Simulation summary

compound & symmetry & functional & remark & TiAg$_{2}$Al–TiNi$_{2}$Al mixing energy (Fm$\bar{3}$m endmembers as reference) [meV atom⁻¹] \\
\hline
Ti$_{4}$Ni$_{5}$Ag$_{3}$Al$_{4}$ & P$\bar{4}$3m, cubic & PBEsol & doubtful & 58.09 \\